With r2SCAN+SOC, we obtain for InGa3As3Sb [P3m1] a formation energy of -0.34 eV per atom.

Calculations on Ta3W2Ru [P4/mmm] with PBEsol yield a lowest optical phonon at the zone centre (negative if imaginary) of 80.87 cm⁻¹.